First-principles data

Crystal, Symmetry, Case, Functional, Mean radial displacement of the defect's first coordination shell (positive outward) [angstrom], Largest displacement of a host atom [angstrom]
fluorite-type PtAl2, Fm-3m, "neutral vacant aluminum site, 24-atom cell", PBEsol, 0.058, 0.058
ordered Si0.5Ge0.375Sn0.125, Pm, "neutral vacant silicon site (site 3 of 4), under +0.75% of biaxial strain in the (100) plane (on the ordered crystal's own axes), 32-atom cell", PBE, -0.521, 1.978
BaSrNb2O6, Fm-3m, "neutral vacant niobium site, 30-atom cell", PBE, 0.158, 0.467
InGa3Al2P6, Pmm2, "neutral indium-on-gallium antisite defect (site 2 of 2), 24-atom cell", PBEsol, 0.135, 0.144
WMoS2Se2, P3m1, "neutral vacant selenium site (site 2 of 4), 36-atom cell", PBE+D3(BJ), -0.080, 0.090
rhombohedral Sb2Se3, -, "neutral vacant antimony site, 35-atom cell", PBE+D3(BJ), -0.006, 0.133
CuPt-ordered Ga0.5In0.5As, -, "neutral vacant gallium site, 28-atom cell", r2SCAN, -0.587, 2.215
AlGaMgO4, R3m, "neutral aluminum-on-gallium antisite defect, 28-atom cell", PBE, -0.056, 0.065
MgZnAl4O8, F-43m, "neutral vacant aluminum site, 28-atom cell", PBEsol, 0.193, 0.225
Bi2Sb2SeTe5, P1, "neutral tellurium-on-antimony antisite defect (next to 1 Se and 5 Te), 30-atom cell", r2SCAN+D3(BJ), 0.029, 0.169
Co2NiAl3, P-3m1, "neutral cobalt-on-aluminum antisite defect (next to 6 Co and 2 Ni), 36-atom cell", PBE, 0.001, 0.031
CuCo2S4, I41/amd, "neutral Cu-on-S antisite, 28-atom cell", PBE, 0.151, 0.389
TiSnS4, P-3m1, "neutral S vacancy (next to 3 Ti), under -1.2% of biaxial strain in the (0001) plane, 24-atom cell", PBE+D3(BJ), 0.255, 0.259
HfNb2TiSi4, R3m, "neutral vacant niobium site (site 1 of 2), 32-atom cell", r2SCAN, -0.164, 0.193
ordered Mg0.125Zn0.875O, P3m1, "neutral vacant zinc site (site 6 of 7), 48-atom cell", PBE, 0.275, 0.354
MgZn2O3, P31m, "neutral magnesium-on-zinc antisite defect (site 2 of 2), 36-atom cell", PBEsol, -0.011, 0.029